Within ωB97M-V/SMD//B3LYP-D4 with 12 explicit outer waters, the formation of neutral [MgCl(OH)(H2O)4] and H⁺ from the [MgCl(H2O)5]⁺ cation in water (remark: this method missed its lab check; the method's mean absolute error on like measurements is 1.6 log units) is found to have a negative base-10 logarithm of the acid dissociation constant at 25 °C of 11.0 and a ΔrG° at 25 °C of 63.1 kJ/mol.